Simulation summary

With HISS, we obtain for the Tc_Zr defect in monoclinic ZrO2 (spin magnetic moments of 1 and 0 μB in charge states -4 and -5, respectively) (remark: one charge is never the lowest (negative U); the host also self-traps holes; such values missed their lab check) a vertical luminescence energy for valence-band hole capture, initial defect charge -5 of 4.79 eV.
With HSE06 (relaxed in HSE06), we obtain for substitutional N on the O site in amorphous In-Zn-O (In:Zn = 1:2) (substituting an O whose pristine bonds were Zn 1.94 Å, In 2.17 Å, In 2.17 Å, Zn 2.32 Å, E_F = E_CBM, chemical potentials from ½N2 and ½O2) (remark: a learned potential made the glass; not checked against measurements, and a related check on crystals missed; one site in one model) an E^f (q = 0) of 4.67 eV.
With RPBE//rev-vdW-DF2, we obtain for the reaction Al(hfac)I2* → Al(hfac)I* + I* on Al/Cu-terminated η2-CuAl(001) (axes b < c < a) (hfac: hexafluoroacetylacetonate) an intrinsic activation energy of the surface step, from the adsorbed reactant of 0.01 eV and a saddle-point energy with respect to the gaseous reactant of -0.78 eV.
Calculations on an O atom (bonded to 3 Ga; to 2 Ga without the defect; 3.01 Å from the defect) at an O vacancy (charge 0; the missing O was bonded to 3 Ga; nearest metals Ga at 1.3 Å, Ga at 1.4 Å, Ga at 3.0 Å, Ga at 3.2 Å and Ga at 3.5 Å) in amorphous gallium zinc oxide with an atomic Ga:Zn ratio of 5:1 with LAK on r²SCAN geometries (remark: such values missed their lab check; a learned potential made the glass; includes a lasting rearrangement of the glass) yield an oxygen-17 quadrupolar coupling C_Q of 5.81 MHz.
Calculations on vacancy-assisted Au migration in IrAl (Pm-3m) (occupying the Al lattice site, associated with a missing Al atom) with r2SCAN meta-GGA (remark: not checked against measurements; the ideal crystal is unstable in this method; may not be converged with the cell's size) yield an impurity–vacancy binding energy (positive if attractive) of -0.23 eV.
Calculations on a substrate-free HfO2 film 6 cation layers thick, cut parallel to the (-111) plane of the monoclinic P21/c crystal (Dy-doped in the first subsurface cation layer, 2 Dy on Hf sites and 1 oxygen vacancy per 44 Å², unpassivated) with LDA on r²SCAN+rVV10 geometries (remark: the same calculation in r2SCAN+rVV10 missed its lab check; includes a move of the O vacancy to the surface) yield a segregation energy per Dy atom from the film center, negative if favored of -0.584 eV per Dy.
With r²SCAN with half a core hole, we obtain for an O atom (of a hydroxyl; neighbours Zn at 2.06 Å (which has 4 O), In at 2.08 Å (5 O), Zn at 2.14 Å (5 O); H at 1.037 Å; 1.04 Å from the defect) at interstitial H (charge +1; as a hydroxyl; nearest metals In at 2.4 Å, Zn at 2.4 Å, Zn at 2.5 Å, Zn at 2.6 Å and Zn at 2.7 Å) in amorphous In-Ga-Zn oxide (In:Ga:Zn = 2:1:3) (remark: such values missed their lab check; a learned potential made the glass) a chemical shift of the O K absorption edge onset vs. the same atom with the defect absent of 1.17 eV and a centre-of-gravity shift of the O K-edge absorption spectrum with respect to the same atom in the defect-free cell of 1.54 eV.
Calculations on an Al_In-Zn_In pair in bixbyite In2O3 (net charge 0, electron spin 1/2, host In sites with 6 bonds to O averaging 2.18 Å and 6 averaging 2.19 Å, symmetry close to C1) with DD-PBE0 on HSE06 geometries (remark: a lower, rearranged state exists) yield a total aluminum spin population of -0.01 electrons, a total indium spin population of -0.01 electrons, a total oxygen spin population of 1.03 electrons and a total zinc spin population of 0.00 electrons.
With LAK on r²SCAN geometries, we obtain for a Ga atom (bonded to 4 O and 1 H; to 6 O without the defect; 2.14 Å from the defect) at an O vacancy holding two H (charge 0; as two H on metals; the missing O was bonded to 1 In and 2 Ga; nearest metals Ga at 2.0 Å, Ga at 2.2 Å, In at 2.7 Å, In at 3.4 Å and In at 3.6 Å) in amorphous In-Ga-Zn oxide (In:Ga:Zn = 3:1:1) (remark: such values missed their lab check; a learned potential made the glass) a C_Q (e²qQ/h) of ⁷¹Ga of 30.9 MHz.
Calculations on a vanadium atom occupying a Si lattice site in 4H-SiC (4H polytype, charge 0, spin 1/2, on the quasi-cubic site of Si, about Cs symmetry, nucleus: Si with 4 C at 1.87 to 1.89 Å, 3.09 Å from the atom with the most spin, mean of 2 alike, the lower in isotropic coupling's size of 2 such) with PBEsol on HSE06 geometries (remark: a mean over unlike nuclei or directions; not a gapped ground state in this method; the isotropic part lacks core polarization) yield an A_iso(²⁹Si) of -12.0 MHz and an anisotropic ²⁹Si hyperfine constant b (A∥ = a + 2b) of -0.49 MHz.
With PBEsol on r²SCAN+rVV10 geometries, we obtain for a slab model of the tetragonal HfO2 (101) surface (P42/nmc, free-standing, 5 cation layers) (reference cell for hkl: 3.6 × 3.6 × 5.2 Å, adsorbate loading per face: 1 HF per 45 Å²) (remark: not checked against measurements; the bare film is only metastable) an integral adsorption energy per HF, starting from the uncovered film (negative for exothermic uptake) of -2.265 eV.
Calculations on C2H6 adsorbed on fluorinated bixbyite Y2O3(111) with 3.1 bridging F per nm² (intact molecule, surface coverage 0.52 nm^-2) with ωB97M-V//r²SCAN+rVV10 (remark: not checked against measurements) yield an electronic adsorption energy ΔE_ads, exothermic negative of -0.47 eV.
With TASK, we obtain for a Ge dangling bond with three Ge back-bonds in the near-interface region of Ge(001) covered by SiO2 (1.0 Å deep in Ge, measured from interface 2) (remark: one site in one model; one charge is only metastable; the same calculation in HSE06 failed its lab check on Si and SiC) an E(+1/0) − E_V, with E_V of Ge of -0.73 eV and an E(0/-1) − E_V, with E_V of Ge of -0.19 eV.
Calculations on a B_Si-Cu_i pair in α-quartz SiO2 (P3_221) (total magnetic moment 1 μB for q = -1 and 0 μB for q = -2, metastable configuration at q = -2) with DD-r²SCAN (remark: one charge is never the lowest (negative U); such values missed their lab check) yield a relaxation energy in charge state -1, from the equilibrium geometry of charge state -2 of 1.60 eV, a S (q = -1, from the q = -2 geometry) of 37, an effective phonon energy ħΩ in charge state -1, along the -1/-2 configuration coordinate of 36 meV, a relaxation energy in charge state -2, from the equilibrium geometry of charge state -1 of 1.73 eV, a S (q = -2, from the q = -1 geometry) of 37 and an effective phonon energy ħΩ in charge state -2, along the -1/-2 configuration coordinate of 40 meV.
With G0W0@ωB97X-D3(BJ)//ωB97X-D3(BJ), we obtain for gaseous Zr(NH2) (name: amidozirconium) (remark: not checked against measurements; a ground state's spin is unsure) an ionization energy of occupied level 1, counted from the highest, degenerate levels grouped of 5.9 eV, an ionization energy of occupied level 2, counted from the highest, degenerate levels grouped of 6.4 eV, an ionization energy of occupied level 3, counted from the highest, degenerate levels grouped of 6.9 eV, an ionization energy of occupied level 4, counted from the highest, degenerate levels grouped of 10.3 eV, an ionization energy of occupied level 5, counted from the highest, degenerate levels grouped of 13.3 eV and an ionization energy of occupied level 6, counted from the highest, degenerate levels grouped of 16.6 eV.
With DD-r²SCAN, we obtain for the Na_C defect in diamond (C) (spin magnetic moments of 3 and 2 μB in charge states 0 and -1, respectively) (remark: the spin is unsure; such values missed their lab check) a relaxation energy in charge state 0, from the equilibrium geometry of charge state -1 of 0.11 eV, a S (q = 0, from the q = -1 geometry) of 4.4, an effective phonon energy ħΩ in charge state 0, along the 0/-1 configuration coordinate of 24 meV, a relaxation energy in charge state -1, from the equilibrium geometry of charge state 0 of 0.19 eV, a S (q = -1, from the q = 0 geometry) of 5.1 and an effective phonon energy ħΩ in charge state -1, along the 0/-1 configuration coordinate of 37 meV.